Calculations on a neutral vacant Te site (next to 3 Ti) in TiTaTe4 (space group P-3m1) (24-site supercell, all Δμ = 0 relative to the elemental phases) with vdW-DF-C09 (remark: doubtful: it includes the strain energy of another functional's geometry) yield a formation enthalpy of 2.93 eV. With r2SCAN+D3(BJ), we obtain for the neutral Cu interstitial in Mg3ICl5 (space group P31m) (27-site supercell, all Δμ = 0 relative to the elemental phases) a formation enthalpy of 3.81 eV. Calculations on a neutral vacant Ga site (site 2 of 3) in ordered Al0.25Ga0.75N (space group P3m1) (32-site supercell, all Δμ = 0 relative to the elemental phases) with PET-OMat-S (machine-learned potential) yield a formation enthalpy of 6.87 eV. With GGA-PBEsol, we obtain for the neutral H interstitial in anatase iridium oxide (space group I41/amd) (O-rich environment, 30 atoms per supercell) a formation enthalpy of -0.17 eV. With GGA-PBE, we obtain for a neutral vacant P site (site 1 of 2) in KYPt2P2 (space group Pmm2) (24-site supercell, all Δμ = 0 relative to the elemental phases) a formation enthalpy of 1.86 eV. Calculations on a neutral O interstitial in ordered Hf0.5Zr0.5O2 (space group Pc) (24-site supercell, all Δμ = 0 relative to the elemental phases) with MACE-MPA-0 (machine-learned potential) yield a formation enthalpy of 1.68 eV. With GGA-PBE, we obtain for a neutral vacant P site (site 4 of 6) in Ga2AlP3 (space group P3m1) (36-site supercell, all Δμ = 0 relative to the elemental phases) a formation enthalpy of 3.31 eV. Calculations on neutral Sn on the S site in Sn2Ge2SSe3 (space group R3m) (32-site supercell, all Δμ = 0 relative to the elemental phases) with SevenNet-l3i5 (machine-learned potential) yield a formation enthalpy of 1.51 eV.